We ran B2GP-PLYP-D3(BJ)//ωB97X-D3(BJ) on the gas-phase dissociation Ir(EtCp)(C2H4)2 → Ir(C2H4)2 + EtCp (remark: not checked against measurements) and found that its ΔE_diss(0 K) is 4.11 eV. When bismuth substituting for tantalum in B-tantalum pentoxide (space group C2/c, No. 15) is calculated with HSE06, the nearest-neighbour Bi–O distance, charge state -2 is 2.11 Å and the Bi dopant offset from the lattice site at q = -2 is 0.14 Å. We ran r2SCAN+rVV10 on rescaled r2SCAN geometries on S bound to the Al vacancy in cubic scandium trialuminide (space group Pm-3m, No. 221) (S neighboring 8 Al and 4 Sc, vacancy creation included, reference states: S2(g) for added S, elemental aluminum for removed Al) (remark: not checked against measurements) and found that its dissolution energy neglecting zero-point vibrations is -0.12 eV and its E_sol incl. r2SCAN ZPE is -0.12 eV. We ran PBE0-D3(BJ)//ωB97X-D3(BJ) on gaseous Ta(NMe2)4 (name: tetrakis(dimethylamido)tantalum) (remark: not checked against measurements; the ion is at best metastable) and found that its EA_ad is -0.50 eV and its vertical detachment energy of the anion is 0.71 eV. When atomic H adsorbed on α-quartz SiO2(10-10) with 7.6 vicinal silanols per nm² (0.76/nm² coverage) is calculated with r2SCAN+rVV10, the distortion energy of the surface on adsorption is 0.00 eV, the interaction energy of the deformed adsorbate and surface is -0.09 eV, the adsorption energy contribution from nonlocal vdW correlation is -0.04 eV, the change in zero-point energy upon adsorption is 0.04 eV and the top harmonic vibrational wavenumber of the adsorbate is 213 cm⁻¹. When two H atoms trapped in an O vacancy in low-density amorphous InGaZnO4 (ρ = 5.24 g/cm³) (averaged across sites) is calculated with DD-PBE0 (remark: a learned potential made the glass; not checked against measurements), the reaction energy of H2 gas with the vacancy to fill it, per H atom, charge 0 empty and 0 filled, Fermi level at the conduction band edge (CBM), negative if favorable is 0.03 eV and the reaction energy of H2 gas with the vacancy to fill it, per H atom, charge +2 empty and 0 filled, Fermi level at the conduction band edge (CBM), negative if favorable is -0.71 eV. When gold substituting for cobalt in cubic cobalt disilicide (space group Fm-3m, No. 225) (chemical potentials bounded by the elemental phases or spontaneous vacancy formation, competing compounds not considered) is calculated with RPBE on r2SCAN geometries (remark: not checked against measurements), the solution energy of Au under Co-rich conditions, relative to bulk Au is 1.86 eV and the solution energy of Au under Si-rich conditions, relative to bulk Au is 0.62 eV. We ran r2SCAN+rVV10 on the reaction HfCp(NMe2)3 → Hf(C5H5)(NMe2)2* + NMe2* (HfCp(NMe2)3 = (cyclopentadienyl)tris(dimethylamido)hafnium) at a full inhibitor layer of methanesulfonic acid (bound by MeSO3H → CH3SO3* + ½ H2; 5.4 per nm²), less one molecule per cell, on bare Cu(111) surface (in-plane cell area 1.48 nm²) (remark: an unconfirmed saddle; the inhibitors move aside, over an unknown barrier; the reference layer relaxed to a lower form) and found that its transition-state Hf–N distance (reacting atoms) is 3.21 Å, its transition-state Hf–Cu distance (reacting atoms) is 3.38 Å and its transition-state N–Cu distance (reacting atoms) is 2.56 Å.